crystal	symmetry	system	functional	remark	defect formation energy [eV]
cubic Pt3In8Ga	Pm-3m, no. 221	neutral In-on-Pt antisite (InPt), supercell size: 24 atoms, reference: pure elements	rMS-RPBEl	doubtful: it includes the strain energy of another functional's geometry	2.05
tetragonal La2AsSe	P4/mmm, no. 123	neutral As vacancy (VAs), supercell size: 32 atoms, reference: pure elements	HSE06 hybrid DFT	doubtful: it includes the strain energy of another functional's geometry	4.01
MgSc14Hf	P4/mmm	neutral Sc vacancy (site 1 of 5), 32-atom cell, from the pure elements	r2SCAN meta-GGA	-	1.87
trigonal CaPb2Te3	P-3m1, no. 164	neutral Ca vacancy (VCa), supercell size: 24 atoms, reference: pure elements	r2SCAN meta-GGA	-	5.12
tetragonal Ga4NP2As	P-4m2, no. 115	neutral As vacancy (VAs), supercell size: 32 atoms, reference: pure elements	HSE06 hybrid DFT	doubtful: it includes the strain energy of another functional's geometry	3.15
cubic ordered Ba0.75Ca0.25	Fm-3m, no. 225	neutral Ca vacancy (VCa), 32-atom simulation cell, Ba-rich chemical potentials	HSE06 hybrid DFT	doubtful: it includes the strain energy of another functional's geometry	1.09
In2PSb	P1	neutral P-on-Sb antisite (site 2 of 2), 36-atom cell, from the pure elements	MACE-MPA-0 (machine-learned potential)	-	-0.05
Ba3RuCu2O9	P-3m1	neutral O vacancy (next to 2 Cu), 30-atom cell, from the pure elements	r2SCAN meta-GGA	-	0.43
orthorhombic Sc2IrInO8	Cmmm, no. 65	neutral O vacancy (VO) (next to 1 In, 1 Ir and 1 Sc), supercell size: 24 atoms, reference: pure elements	MACE-MPA-0 (machine-learned potential)	-	1.60
triclinic BaSr2CrF8	P-1, no. 2	neutral Sr vacancy (VSr), supercell size: 36 atoms, reference: pure elements	HSE06 hybrid DFT	-	5.44
Ti3Se5	P-1	neutral Se vacancy (site 4 of 5), 32-atom cell, Ti-rich	DFT-LDA	doubtful: it includes the strain energy of another functional's geometry	1.39
orthorhombic TiNb2Ge6	C222, no. 21	neutral Ge vacancy (VGe) (next to 5 Ge, 4 Nb and 1 Ti), supercell size: 36 atoms, reference: pure elements	DFT-LDA	doubtful: it includes the strain energy of another functional's geometry	2.35
Zr2TiPdNi3As4	P1	neutral As vacancy (9-fold site), 33-atom cell, from the pure elements	HSE06 hybrid DFT	doubtful: it includes the strain energy of another functional's geometry	3.83
tetragonal YGaAl2	P4/mmm, no. 123	neutral interstitial Y (Y_i), supercell size: 32 atoms, reference: pure elements	HSE06 hybrid DFT	doubtful: it includes the strain energy of another functional's geometry	1.02
rhombohedral Sc4RhZnGa2	R-3m, no. 166	neutral Zn-on-Ga antisite (ZnGa), supercell size: 32 atoms, reference: pure elements	HSE06 hybrid DFT	doubtful: it includes the strain energy of another functional's geometry	0.44
SrAg3Al2	Cmcm	neutral Ag vacancy (8-fold site), 24-atom cell, from the pure elements	HSE06 hybrid DFT	doubtful: it includes the strain energy of another functional's geometry	0.93